Calculated properties

formula & symmetry & method & result \\
\hline
C16H28Cl2N4NiO8 & P-1 & r2SCAN+rVV10 & main component V$_{zz}$ of the EFG tensor at Ni -15.7 ×10²¹ V/m²; EFG asymmetry parameter η at the Ni site 0.08; absolute value of the nuclear quadrupole coupling constant of nickel 61.6 MHz; Ni NQR frequency ν$_{NQR}$ (highest line) 30.8 MHz; main component V$_{zz}$ of the EFG tensor at Cl 0.157 ×10²¹ V/m²; EFG asymmetry parameter η at the Cl site 0.57 \\
C$_{18}$H$_{14}$N$_{2}$ & C2/c, no. 15 & r2SCAN+rVV10 & main component V$_{zz}$ of the EFG tensor at N -8.91 ×10²¹ V/m²; EFG asymmetry parameter η at the N site 0.18; absolute value of the nuclear quadrupole coupling constant of nitrogen 4.40 MHz; N NQR frequency ν$_{NQR}$ (highest line) 3.51 MHz \\
RhRuCr$_{4}$ & F-43m, no. 216 & r2SCAN meta-GGA & main component V$_{zz}$ of the EFG tensor at Cr -4.74 ×10²¹ V/m²; EFG asymmetry parameter η at the Cr site 0.01; absolute value of the nuclear quadrupole coupling constant of chromium 17.2 MHz; Cr NQR frequency ν$_{NQR}$ (highest line) 8.59 MHz; main component V$_{zz}$ of the EFG tensor at Ru -0.01 ×10²¹ V/m²; main component V$_{zz}$ of the EFG tensor at Rh 0.01 ×10²¹ V/m² \\
KTlSc2S4 & P-6m2 & r2SCAN meta-GGA & main component V$_{zz}$ of the EFG tensor at K -3.04 ×10²¹ V/m²; EFG asymmetry parameter η at the K site 0.00; absolute value of the nuclear quadrupole coupling constant of potassium 4.44 MHz; K NQR frequency ν$_{NQR}$ (highest line) 2.22 MHz; main component V$_{zz}$ of the EFG tensor at Tl -9.79 ×10²¹ V/m²; EFG asymmetry parameter η at the Tl site 0.00 \\
Co$_{4}$Ho$_{3}$Ge$_{13}$ & Pm-3n, no. 223 & r2SCAN meta-GGA & main component V$_{zz}$ of the EFG tensor at Co 1.74 ×10²¹ V/m²; EFG asymmetry parameter η at the Co site 0.00; absolute value of the nuclear quadrupole coupling constant of cobalt 17.7 MHz; Co NQR frequency ν$_{NQR}$ (highest line) 3.79 MHz \\
filled skutterudite Fe$_{4}$SrSb$_{12}$ & - & r2SCAN meta-GGA & main component V$_{zz}$ of the EFG tensor at Sr 0.00 ×10²¹ V/m²; main component V$_{zz}$ of the EFG tensor at Fe 4.48 ×10²¹ V/m²; EFG asymmetry parameter η at the Fe site 0.00; main component V$_{zz}$ of the EFG tensor at Sb -17.6 ×10²¹ V/m²; EFG asymmetry parameter η at the Sb site 0.40; absolute value of the nuclear quadrupole coupling constant of antimony 231 MHz \\
Mn3Rh4Sb & I4/mmm & r2SCAN meta-GGA & main component V$_{zz}$ of the EFG tensor at Rh 2.69 ×10²¹ V/m²; EFG asymmetry parameter η at the Rh site 0.59; main component V$_{zz}$ of the EFG tensor at Sb 1.78 ×10²¹ V/m²; EFG asymmetry parameter η at the Sb site 0.00; absolute value of the nuclear quadrupole coupling constant of antimony 23.3 MHz; Sb NQR frequency ν$_{NQR}$ (highest line) 7.00 MHz \\
InPt$_{2}$Sr & R-3m, no. 166 & r2SCAN meta-GGA & main component V$_{zz}$ of the EFG tensor at Sr -8.03 ×10²¹ V/m²; EFG asymmetry parameter η at the Sr site 0.00; absolute value of the nuclear quadrupole coupling constant of strontium 59.2 MHz; Sr NQR frequency ν$_{NQR}$ (highest line) 9.87 MHz; main component V$_{zz}$ of the EFG tensor at In 22.1 ×10²¹ V/m²; EFG asymmetry parameter η at the In site 0.00 \\